We ran HSE06 hybrid DFT on yttrium orthoaluminate perovskite and found that its calculated widest gap near the Fermi level is 7.435 eV and its calculated gap between filled and empty levels is 7.435 eV.
When orthorhombic calcium zirconate [No. 62] is calculated with DFT (PBEsol), the calculated widest gap near the Fermi level is 4.017 eV and the calculated gap between filled and empty levels is 4.017 eV.
We ran HSE06+D3 on AlInGa4SeS5 [Cm] and found that its density is 3.892 g/cm³, its mean distance to the nearest neighbour is 2.341 Å, its lattice constant a is 19.01 Å, its lattice constant b is 3.662 Å, its lattice constant c is 9.128 Å and its β of the conventional cell is 117.6 °.
When neutral B on the Ga site in trigonal GaAlBP3 [No. 156] (54-atom cell) is calculated with r2SCAN+D3(BJ), the calculated widest gap near the Fermi level is 1.283 eV and the calculated gap between filled and empty levels is 1.283 eV.
We ran r2SCAN meta-GGA on a (11-20)-oriented rhombohedral Mg2Pb2SnS5 surface [No. 160] (3.9 Å film) and found that its electron affinity is 2.64 eV.
We ran r2SCAN meta-GGA on orthorhombic Ti3Rh2NiGaAl2 [No. 38] (remark: doubtful: the average over energy may be far from the value at the Fermi level itself, and can even change the other way) and found that its density of states within about 0.4 eV of the Fermi level is 0.456 states/eV per atom.
We ran r2SCAN meta-GGA on a Zr-for-Ta substitution in monoclinic Zn3Ta2O8 [No. 15] (1 in 4) and found that its net spin moment of the cell is 1 μB and its largest spin moment on one atom is 0.161 μB.
When a Hg-for-In substitution (next to 4 As) in tetragonal In5NAs4 [No. 82] (1 in 20) is calculated with r2SCAN meta-GGA, the substitution energy is 1.67 eV.